Computed values

Calculations on interstitial Ga in zinc-blende GaP [F-43m] (in its lowest form at each charge) with HSE06 hybrid DFT (remark: not checked against measurements) yield a transition level above the valence band top at a hydrostatic volume change of -1.5% (+3/+2) of 0.226 eV, a transition level above the valence band top at a hydrostatic volume change of +1.5% (+3/+2) of 0.262 eV, a transition level above the valence band top at -2% biaxial strain in the (001) plane (+3/+2) of 0.135 eV, a transition level above the valence band top at +2% biaxial strain in the (001) plane (+3/+2) of 0.135 eV, a transition level above the valence band top at -1% strain under uniaxial stress along [110] (+3/+2) of 0.176 eV and a transition level above the valence band top at +1% strain under uniaxial stress along [110] (+3/+2) of 0.216 eV. With HSE06 hybrid DFT, we obtain for Cr on Si's site in 3C-SiC [F-43m] (in its lowest form at each charge) (remark: not checked against measurements) a transition level above the valence band top at a hydrostatic volume change of -1.5% (+1/0) of 0.182 eV, a transition level above the valence band top at a hydrostatic volume change of +1.5% (+1/0) of 0.099 eV, a transition level above the valence band top at -2% biaxial strain in the (001) plane in the most favourable orientation (+1/0) of 0.171 eV, a transition level above the valence band top at -1% strain under uniaxial stress along [110] in the most favourable orientation (+1/0) of 0.101 eV and a transition level above the valence band top at +1% strain under uniaxial stress along [110] in the most favourable orientation (+1/0) of 0.086 eV.